Simulation summary

formula; system; theory; remark; result
aqueous cleavage of the Ge-O bond of Ge(GeH3)3-OGeH3 (a cluster model of germanium's native oxide) by acid hydrolysis with H3O⁺; extra explicit waters: 3, etchant: 1 M, mechanism: associative; LC-ωPBE-D3(BJ)/SMD//B3LYP-D4; "this method missed its lab check; the change with temperature is unreliable; rough, as its top isn't a saddle"; "log₁₀(k_TST/s⁻¹) per bond (80 °C, [etchant] = 1 M) 6.5; log₁₀(k_TST/s⁻¹) per bond (160 °C, [etchant] = 1 M) 6.0"
the aqueous cleavage of the Si-O bond of SiF-O at a corner of the cube Si8O12, whose other corners bear H (a cluster model of SiO2) by H3PO4; 3 further explicit waters, etchant at 1 mol/L, associative path; ωB97M-V/C-PCM//B3LYP-D4; "this method missed its lab check; the change with temperature is unreliable"; "log₁₀(k_TST/s⁻¹) per bond (80 °C, [etchant] = 1 M) -0.8; log₁₀(k_TST/s⁻¹) per bond (160 °C, [etchant] = 1 M) -0.4"
HF-mediated In–As bond scission in the InAs model cluster In(OH)2(H2O)-AsH2 in water; pathway with the entering group first bound to the metal, at 1 M etchant with 6 more explicit waters; PBE0-D3(BJ)/SMD//B3LYP-D4; "this method missed its lab check; the change with temperature is unreliable; the metal has fewer neighbors than in many solids, so may react far more easily than its film; the metal may hold too few waters; ωB97M-V's barriers on metals are below measured ones"; log₁₀(k_TST/s⁻¹) per bond (80 °C, [etchant] = 1 M) 0.2
wet-chemical Ge-H bond oxidation by aqueous H2SO5 in a GeH2(SiH3)-H cluster representing SiGe; one-step oxidation mechanism, with 3 additional explicit waters, etchant as a preformed complex at 1 M; r2SCAN-D4/SMD//B3LYP-D4; "this method missed its lab check; the change with temperature is unreliable; B3LYP-D4 and ωB97M-V disagree, so the saddle may be misplaced; ωB97M-V's barriers for Ge and SiGe are far above those from measured etch rates"; "log₁₀(k_TST/s⁻¹) per bond (80 °C, [preassociated etchant] = 1 M) 0.7; log₁₀(k_TST/s⁻¹) per bond (130 °C, [preassociated etchant] = 1 M) 1.2"